Computed values

- monoclinic CSi2N4 in P21/m, (010) surface plane, 6.9 Å film: DFT-PBEsol surface energy 1.9 J/m²
- trigonal Sn2GeSe6 in P-31m, neutral V_Se, 27-atom cell, from the pure elements: DFT (LDA) (remark: doubtful: it relaxed to a cell whose proportions differ from the given one's by over 8%) defect formation energy 0.5 eV
- monoclinic WMoTe4 in Cm: BLYP (remark: doubtful) mean electron mass 0.48 electron masses
- hexagonal TaVWN3 in P-6: DFT-r2SCAN density of states within about 0.4 eV of the Fermi level 0.521 states/eV per atom
- hexagonal Ga2TeSe in P63mc, P_Se, 1 in 8: PBE+D3(BJ) lattice constant a 3.935 Å, lattice constant c 16.05 Å, mean distance from the doped site to its 3 nearest neighbours 2.374 Å, change in volume per atom -1.935 %
- trigonal Si3Ge2Sn in P3m1, B_Si (next to 3 Si and 1 Sn), 1 in 12: PW91 density of states within about 0.4 eV of the Fermi level 0.091 states/eV per atom
- aragonite-type PbCO3, (010) surface plane, 10.5 Å film: SCAN ionization potential 7.1 eV
- ScGaO3 in R3c: SevenNet-l3i5+D3(BJ) (machine-learned potential) energy of formation -2.7 eV per atom
- trigonal InAl2As3 in P3m1, Sn_Al (site 1 of 2), under -1% of biaxial strain in the (0001) plane ({111} on the underlying cubic axes), 1 in 8: LAK theoretical widest gap near the Fermi level 0.867 eV, theoretical gap between filled and empty levels 0.000 eV
- hexagonal ZrSiC2 in P63mc, (10-10) surface plane, 11.4 Å film: DFT-r2SCAN mean distance to the nearest neighbour 1.935 Å, distance between the film's outermost nuclei 11.15 Å, shortest distance between two atoms 1.790 Å
- monoclinic TiMoAl6 in C2/m, Cd_Al (next to 8 Al, 3 Mo and 1 Ti), 1 in 18: MS2 (remark: doubtful: it includes the strain energy of another functional's geometry) substitution energy 0.9 eV
- trigonal Cd2Zn2S3Se in P3m1, Hg_Zn (site 1 of 2), 1 in 8: PBE+D3(BJ) (remark: doubtful: it includes the strain energy of another functional's geometry) substitution energy 1.2 eV